DFT results

amorphous Si77N23 at 2.250 g/cm³
functional: r2SCAN with HSE06's shift
remark: a learned potential made the glass; this method failed a lab check: refractive index
optical constant n at 633 nm: 3.604

amorphous ZrO2–SiO2–HfO2–La2O3 (50.3 mol% ZrO2, 27.2 mol% SiO2, 17.8 mol% HfO2, 4.7 mol% La2O3)
functional: r2SCAN with HSE06's shift
remark: a learned potential made the glass
computed optical band gap (Tauc): 5.414 eV
optical constant n at 633 nm: 1.981

amorphous Al85Sc15 oxynitride with 13% N
functional: r2SCAN+rVV10
remark: a learned potential made the glass
specific mass: 3.21 g/cm³

amorphous Si93La7 oxide
functional: r²SCAN
remark: a learned potential made the glass
static dielectric constant ε_0: 5.316

amorphous Ga19As36Se45 (at.%)
functional: r2SCAN+rVV10
remark: a learned potential made the glass
specific mass: 4.67 g/cm³

amorphous As22Se78
functional: r2SCAN+rVV10
remark: a learned potential made the glass
electronic dielectric constant: 7.78
static dielectric constant ε_0: 10.3

amorphous Co49B26Fe25
functional: r²SCAN
remark: a learned potential made the glass
specific mass: 7.85 g/cm³

amorphous Al2O3–TeO2 (5.8 mol% Al2O3, 94.2 mol% TeO2)
functional: r2SCAN+rVV10
remark: a learned potential made the glass
gravimetric density: 5.335 g/cm³
Young's modulus: 45.835 GPa
mean coordination of the cations: 4.005
average nearest-neighbor bond length: 1.932 Å
ΔE_f: -1.281 eV atom⁻¹

amorphous In9As34Se57 (at.%)
functional: r2SCAN with HSE06's shift
remark: a learned potential made the glass
optical constant n at 1550 nm: 2.894

amorphous Al2O3–La2O3–TiO2 (65.8 mol% Al2O3, 14.4 mol% La2O3, 19.8 mol% TiO2)
functional: r2SCAN+rVV10
remark: a learned potential made the glass
isochoric specific heat capacity from harmonic phonons at 500 K: 0.754 kJ/(kg K)
isochoric specific heat capacity from harmonic phonons at 600 K: 0.789 kJ/(kg K)

amorphous HfO2–SiO2–ZrO2–La2O3 (51.8 mol% HfO2, 31.1 mol% SiO2, 13.5 mol% ZrO2, 3.6 mol% La2O3)
functional: r²SCAN
remark: a learned potential made the glass
static dielectric constant ε_0: 14.193

W80Mo20 glass
functional: r²SCAN
remark: a learned potential made the glass; some cells are partly ordered; this method failed its lab check
total thermal conductivity κ at room temperature: 6.36 W m⁻¹ K⁻¹
300 K electronic heat conductivity λ_e: 5.74 W m⁻¹ K⁻¹
vibrational thermal conductivity κ_vib (300 K): 0.62 W m⁻¹ K⁻¹